DFT results

Crystal & Case & Functional & Remark & Result \\
\hline
clean Ru(0001) & reaction Ru(dmbd)(CO)3 → Ru(dmbd)(CO)3* (between the inhibitors; Ru(dmbd)(CO)3 = tricarbonyl(2,3-dimethylbutadiene)ruthenium) at a full inhibitor layer of pyridine (bound by pyridine → pyridine*; 2.5 per nm²), 1.57 nm² cell, gas at 10 Pa & transition-state theory on r²SCAN+rVV10 & not checked against measurements; from a constrained structure, not a true saddle; other bonds change too; the inhibitors move aside, over an unknown barrier; the top may be a constrained point on the way into the layer; with estimated vibrations & base-10 logarithm of the per-site net rate in s⁻¹ at 150 °C, assuming no competing reactions -17.6; base-10 logarithm of the per-site net rate in s⁻¹ at 250 °C, assuming no competing reactions -14.8; base-10 logarithm of the per-site net rate in s⁻¹ at 350 °C, assuming no competing reactions -12.8 \\
clean W(110) vs. amorphous TiO$_2$ with 4.1 OH/nm² & initial uptake of tetrakis(dimethylamido)hafnium after the inhibitor acetic acid (100 Pa; a layer with a one-molecule gap in each cell wherever it stays), precursor at 10 Pa & transition-state theory on rev-vdW-DF2//r²SCAN+rVV10 (no better than guessing on published processes) & this method missed its lab check on sticking probabilities; first steps on ideal surfaces, not a film's selectivity; one patch of a glass that a learned potential made; this approach missed its lab check on selectivity; uptake on TiO2 may be too high; uptake on W(110) is rough & log10 of the ratio of the uptake rate on W(110) to that on TiO$_2$ at 150 °C -32.1; log10 of the ratio of the uptake rate on W(110) to that on TiO$_2$ at 250 °C -27.3 \\
Cl_Si in MoSi$_2$(112) (tetragonal phase, Si termination, depth 4.4 Å) & - & BEEF-vdW on rescaled rev-vdW-DF2 geometries & the same calculation in rev-vdW-DF2 missed its lab check on pure metals & E$_{sub}$ (Cl from HCl(g) − ½H$_2$(g), Si to Si(s)) 4.03 eV \\
amorphous Al2O3 with 7.2 OH per nm² & reaction Mo(CO)6 → Mo(CO)5* + CO at a full inhibitor layer of methanethiol (bound by MeSH + OH* → CH3S* + H2O; 4.5 per nm²), less one molecule per cell,, 1.11 nm² cell & r²SCAN+rVV10 & not checked against measurements; one patch of a glass that a learned potential made; the slab has a lower form & reaction energy including product desorption, relative to the separated reactants 0.75 eV \\
gaseous CoCp⁻ & quartet, anion of: (cyclopentadienyl)cobalt & ωB97X-D3(BJ) & a structure keeps a stray imaginary mode & zero point energy (ZPE) 2.175 eV \\
4H-SiC & Ca substituting for Si ($\mathrm{Ca_{Si}}$), on the quasi-cubic site of Si, net spin 2 μB at charge 0 and 1 μB at charge -1 & HISS & the spin is unsure; such values missed their lab check & full width at half maximum of the emission band at 0 K for electron capture at charge 0 0.42 eV; FWHM at 0 K of the luminescence from hole capture by a centre of charge -1 0.41 eV \\
bare TiN(100) surface & N,N-dimethylaniline adsorbed, 1.16 nm² cell & transition-state theory on rev-vdW-DF2//r²SCAN+rVV10 & not checked against measurements & Arrhenius desorption activation energy of the intact molecule at 250 °C 1.10 eV; log10 of the molecular desorption rate constant in s⁻¹ at 150 °C 5.4; log10 of the molecular desorption rate constant in s⁻¹ at 250 °C 7.9; log10 of the molecular desorption rate constant in s⁻¹ at 350 °C 9.6; log10 of the molecular desorption rate constant in s⁻¹ at 450 °C 10.8 \\
gaseous SnBr3I⁺ & doublet, cation of: tribromoiodotin & ωB97X-D3(BJ) & - & zero point energy (ZPE) 0.088 eV; lowest harmonic vibrational frequency 47 cm⁻¹; highest harmonic frequency 338 cm⁻¹ \\